Simulation summary

At the ωB97X-D3(BJ) level, the protonolysis reaction IrCl(CO)3 + (CH3)2NNH2 → Ir(CH3N(CH3)NH)(CO)3 + HCl in the gas phase shows a r(Ir–N) for the bond formed in the first product of 1.97 angstrom, a Mayer bond order of the new Ir-N bond in the first product of 0.81, a Hirshfeld charge of Ir in the first product of 0.01 e, a r(H–Cl) for the bond formed in the second product of 1.28 angstrom and a Mayer bond order of the new H-Cl bond in the second product of 0.99.

According to HSE, the strontium-silicon pair (Sr_La–Si_La) in hexagonal lanthana (space group No. 164) (energetically preferred configuration in each charge state) (remark: not checked against measurements) has a change in charged-state formation energy at E_F = VBM, q = -2, hydrostatic ΔV/V = -1.5% of 86 meV, a change in charged-state formation energy at E_F = VBM, q = -2, hydrostatic ΔV/V = +1.5% of -115 meV, a formation energy at -2% (001) biaxial strain relative to the unstrained crystal, charge state -2, Fermi level at the valence band maximum of 13 meV, a formation energy at +2% (001) biaxial strain relative to the unstrained crystal, charge state -2, Fermi level at the valence band maximum of -427 meV, a formation enthalpy change of the defect in charge state -2 with uniaxial loading along [100] to -1% strain, preferred orientation, Fermi energy at the valence-band edge of -67 meV and a formation enthalpy change of the defect in charge state -2 with uniaxial loading along [100] to +1% strain, preferred orientation, Fermi energy at the valence-band edge of -64 meV.

According to r2SCAN+rVV10, single F atom, free-standing graphene, 21.8° tilt grain boundary of 5- and 7-rings (at its landing site) has a separation from the middle plane of the host sheet of 1.82 angstrom, a Bader charge on F of -0.60 e, a local moment of F in the PAW sphere of 0.00 μB, a shortest distance between the guest F and the C atoms of the sheet of 1.48 angstrom, a largest atomic shift in the 2D host lattice of 0.70 angstrom and a total spin moment M_s of 0.00 μB.

At the r²SCAN level, silver diffusing by the vacancy mechanism in Hf (hafnium) (space group No. 194) (substituting for Hf, as a complex with a vacant Hf site) (remark: this method missed its lab check on differences between solutes) shows a diffusion activation energy at the equilibrium vacancy concentration of 3.38 eV and a Q at fixed vacancy concentration of 0.85 eV.

According to HSE, the nitrogen-aluminum pair (N_O–Al_Ge) in rutile germania (space group No. 136) (energetically preferred configuration in each charge state) (remark: depends on the cell's size; not checked against measurements) has a change in charged-state formation energy at E_F = VBM, q = +4, hydrostatic ΔV/V = -1.5% of 352 meV, a change in charged-state formation energy at E_F = VBM, q = +4, hydrostatic ΔV/V = +1.5% of -371 meV, a formation energy at -2% (001) biaxial strain relative to the unstrained crystal, charge state +4, Fermi level at the valence band maximum of 655 meV, a formation energy at +2% (001) biaxial strain relative to the unstrained crystal, charge state +4, Fermi level at the valence band maximum of -893 meV, a formation enthalpy change of the defect in charge state +4 with uniaxial loading along [100] to -1% strain, preferred orientation, Fermi energy at the valence-band edge of -6 meV and a formation enthalpy change of the defect in charge state +4 with uniaxial loading along [100] to +1% strain, preferred orientation, Fermi energy at the valence-band edge of -216 meV.

According to ωB97X-D3(BJ), the gas-phase abstraction reaction of ReF6 with CH3 to give ReF5 and CH3F has a S(TS) − S(separated reactants) at 298 K and 1 bar on the triplet path of -116.5 J/(mol K) and a ΔZPVE from separated reactants to the transition state on the triplet PES of 9.6 kJ mol⁻¹.

According to rev-vdW-DF2, an ordered monolayer of the carboxylic acid C7H5F9O2 (R-COOH → RCOO* + H*, R = 1H,1H,2H,2H-perfluorohexyl, H* on a surface anion) on pristine (10-10) surface of wurtzite ZnO (molecular coverage 2.39 nm⁻², 2 per periodic cell) (remark: this kind of calculation missed its lab check) has a ML thickness (top atom of uncoated substrate to top atom of film, leaving out H) of 7.4 angstrom.

According to HSE06 on r2SCAN geometries, an O atom (bonded to 2 In and 2 Zn; 3.38 Å from the defect) at an O vacancy holding one H (charge +1; as H on metal; the missing O was bonded to 3 Zn; nearest metals Zn at 1.7 Å, Zn at 1.8 Å, Zn at 2.7 Å, Zn at 2.9 Å and Zn at 3.2 Å) in amorphous InZnO_x (In/Zn = 1/2) (remark: such values missed their lab check; a learned potential made the glass) has a ¹⁷O quadrupole coupling C_Q (eQV_zz/h) of -2.67 MHz.

At the ωB97M-V/SMD//B3LYP-D4 level, the reaction of H3PO4 with the SiF2O(SiH2O) ring (a cluster representing strained SiO2) in water that breaks the Si–O bond of SiF2-O (3 additional explicit H₂O, etchant at 1 mol L⁻¹, associative reaction path) (remark: this method missed its lab check; no saddle was found, so a constrained structure stands in for it) shows an electronic energy of the Si–O bond-forming first transition state with respect to the separated reactants of -26.9 kJ mol⁻¹.

At the rev-vdW-DF2 level, the band of the symmetric C-H stretch of CH3 bonded to N (6 modes per cell) at the reacting site after the step O-H* + Hf(NMe2)4 → O-Hf(NMe2)3* + HNMe2 on β-Si3N4(0001) with 6.0 OH and 6.0 NH per nm² (1.5 nm² cell) (remark: not checked against measurements; the product may have lower forms) shows a surface-normal component of the infrared intensity per cell of 76 km/mol.

At the r²SCAN level, an O atom (bonded to 2 In and 1 Ga; 3.93 Å from the defect) at interstitial H (charge +1; as a hydroxyl; nearest metals Zn at 2.4 Å, Zn at 2.5 Å, Zn at 2.7 Å, Zn at 2.8 Å and Ga at 3.1 Å) in a-In–Ga–Zn–O with cation ratio In:Ga:Zn = 3:1:2 (remark: such values missed their lab check; a learned potential made the glass) shows a ¹⁷O quadrupole coupling C_Q (eQV_zz/h) of 4.99 MHz and a η (EFG) of 0.26.

At the LDA on r2SCAN+rVV10 geometries level, a shorted capacitor of polar (Pca21) Hf0.5Zr0.5O2 (001) between Mo(110) electrodes (8 cation planes thick, ordered alloy, bcc Mo strained to fit the film, abrupt single-domain model, polarization counted from cubic fluorite, with 1/2 O removed and 1/2 N added for each outermost cation at its top interface, at the bottom electrode) (remark: the same calculation in r2SCAN+rVV10 missed its lab check; includes any change in the interface's bonding) shows an n-type SBH difference between polarization states (away from minus toward the electrode) of 0.03 eV.